Computed values

Formula, System, Theory, Remark, pKa (25 °C)
the aqueous equilibrium C4H5O5⁻ ⇌ C4H4O5²⁻ + H⁺, "ligand, in any protonation state: L-malate", r²SCAN-D4/SMD//B3LYP-D4 with no outer waters and a literature proton hydration energy, the same calculation in ωB97M-V/SMD missed its lab check; the method's mean absolute error on like measurements is 3.4 log units, 8.1
aqueous-phase deprotonation reaction [Pd(C₂H₇NO)(H₂O)₂]²⁺ → [Pd(C₂H₆NO)(H₂O)₂]⁺ + H⁺, "ligand, in any protonation state: ethanolamine", PBE0-D3(BJ)/SMD//B3LYP-D4 with 12 explicit outer waters, the same calculation in ωB97M-V/SMD missed its lab check; the method's mean absolute error on like measurements is 2.2 log units, 0.1
acid–base equilibrium [In(C₂H₃N₃)₂(H₂O)₄]³⁺ ⇌ H⁺ + [In(C₂H₃N₃)₂(OH)(H₂O)₃]²⁺ in aqueous medium, "ligand, in any protonation state: 1,2,4-triazole", r²SCAN-D4/SMD//B3LYP-D4 with 12 explicit outer waters, the same calculation in ωB97M-V/SMD missed its lab check; the method's mean absolute error on like measurements is 2.6 log units, 2.4
solution-phase equilibrium [As(C₃H₂O₄)(OH)₄]⁻ ⇌ [AsO₂(C₃H₂O₄)(OH)]²⁻ + H₂O + H⁺ in water, "ligand, in any protonation state: malonate", ωB97M-V/SMD//B3LYP-D4 with 12 explicit outer waters plus a DLPNO-CCSD(T) correction found without them, the same calculation in ωB97M-V/SMD missed its lab check; the method's mean absolute error on like measurements is 1.9 log units, 4.1